First-principles data

Be4Si2O7(OH)2·H2O [Imm2] by r2SCAN+rVV10 -> ρ_calc 2.56 g/cc, cohesive energy of the solid 5.58 eV/atom
Re4As6S3 [R3m, rhombohedral] by DFT (r2SCAN) -> ρ_calc 8.75 g/cc, energy above the lowest-energy combination of other phases -28 meV/atom, cohesive energy of the solid 4.68 eV/atom
Fe2Be2Si [I4/mmm], no spin by DFT (r2SCAN) -> ρ_calc 5.69 g/cc, cohesive energy of the solid 4.38 eV/atom, total DOS at the Fermi energy 1.09 per eV per atom
Sc-Cu-Al compound Sc2CuAl3 [R-3m, rhombohedral] by DFT (r2SCAN) -> ρ_calc 3.81 g/cc, energy above the lowest-energy combination of other phases -7 meV/atom, cohesive energy of the solid 4.31 eV/atom, total DOS at the Fermi energy 0.66 per eV per atom
Rb5In4I9 [P4] by DFT (r2SCAN) -> ρ_calc 3.49 g/cc, energy above the lowest-energy combination of other phases 49 meV/atom, cohesive energy of the solid 2.52 eV/atom
Nb-Be compound NbBe5 [P6/mmm, hexagonal] by DFT (r2SCAN) -> ρ_calc 4.01 g/cc, cohesive energy of the solid 4.45 eV/atom, total DOS at the Fermi energy 0.33 per eV per atom
CsAgTe [Cmcm] by DFT (r2SCAN) -> ρ_calc 4.74 g/cc, energy above the lowest-energy combination of other phases 57 meV/atom, cohesive energy of the solid 2.67 eV/atom
calcium manganese titanium oxide CaMn3TiO8 [Cm, monoclinic] by DFT (r2SCAN) -> ρ_calc 4.35 g/cc, energy above the lowest-energy combination of other phases 44 meV/atom, cohesive energy of the solid 5.57 eV/atom
C14 VBe2 [P63/mmc] by DFT (r2SCAN) -> ρ_calc 3.94 g/cc, energy above the lowest-energy combination of other phases -49 meV/atom, cohesive energy of the solid 4.34 eV/atom, total DOS at the Fermi energy 0.53 per eV per atom; vs lab value: density 3.834 g/cm³ (X-ray density)
BaS [P63/mmc] by DFT (r2SCAN) -> ρ_calc 4.23 g/cc, energy above the lowest-energy combination of other phases 104 meV/atom, cohesive energy of the solid 4.82 eV/atom; vs lab value: BaS (Fm-3m): cohesive energy 226 kcal/mol, or 4.9 eV per atom (298 K); BaS (cubic, Fm-3m): density 4.3 g/cm³ (293 K)
cesium gold selenide CsAuSe3 [C2/c, monoclinic] by r2SCAN+rVV10 -> ρ_calc 6.04 g/cc, energy above the lowest-energy combination of other phases 3 meV/atom, cohesive energy of the solid 3.09 eV/atom
K2OsO2(OH)4 [I4mm, tetragonal] by r2SCAN+rVV10 -> ρ_calc 4.16 g/cc, energy above the lowest-energy combination of other phases 101 meV/atom, cohesive energy of the solid 4.10 eV/atom
Bi3Te3BrCl2 [P63cm, hexagonal] by r2SCAN+rVV10 -> ρ_calc 6.32 g/cc, energy above the lowest-energy combination of other phases 2 meV/atom, cohesive energy of the solid 2.80 eV/atom
lanthanum telluride La2Te [I4/mmm, tetragonal] by DFT-PBE -> ρ_calc 6.64 g/cc, energy above the lowest-energy combination of other phases 230 meV/atom, cohesive energy of the solid 4.46 eV/atom, total DOS at the Fermi energy 1.08 per eV per atom
AgAuF7 [Imma] by DFT-PBE -> ρ_calc 4.37 g/cc, energy above the lowest-energy combination of other phases 5 meV/atom, cohesive energy of the solid 2.53 eV/atom
potassium neptunium oxide K3Np4O12 [P4mm, tetragonal] by DFT (r2SCAN) -> ρ_calc 6.85 g/cc
magnesium boride Mg3B4 [P6/mmm, hexagonal] by DFT (r2SCAN) -> ρ_calc 2.38 g/cc, energy above the lowest-energy combination of other phases 31 meV/atom, cohesive energy of the solid 4.40 eV/atom, total DOS at the Fermi energy 0.19 per eV per atom
KLi3Br4 [Pmn21] by DFT (r2SCAN) -> ρ_calc 2.68 g/cc, energy above the lowest-energy combination of other phases 40 meV/atom, cohesive energy of the solid 3.13 eV/atom
W2MoSi6 [C2/m] by DFT-PBE -> ρ_calc 8.55 g/cc, energy above the lowest-energy combination of other phases -1 meV/atom, cohesive energy of the solid 6.00 eV/atom, total DOS at the Fermi energy 0.08 per eV per atom
Al3SbSe4 [P21/m] by r2SCAN+rVV10 -> ρ_calc 4.00 g/cc, cohesive energy of the solid 3.90 eV/atom
Hg3IBr5 [Cmc21, orthorhombic] by r2SCAN+rVV10 -> ρ_calc 6.32 g/cc
rubidium cobalt bromide RbCoBr3 [P63/mmc, hexagonal] by r2SCAN+rVV10 -> ρ_calc 4.54 g/cc, energy above the lowest-energy combination of other phases 20 meV/atom, cohesive energy of the solid 3.23 eV/atom
BiTe [P-3m1] by r2SCAN+D4 -> ρ_calc 7.92 g/cc, energy above the lowest-energy combination of other phases 4 meV/atom, total DOS at the Fermi energy 0.02 per eV per atom; vs lab value: density 8.16 g/cm³ (tsumoite, measured specific gravity)
SrReN3 [R3m] by DFT (r2SCAN) -> ρ_calc 8.10 g/cc, energy above the lowest-energy combination of other phases 84 meV/atom, cohesive energy of the solid 5.35 eV/atom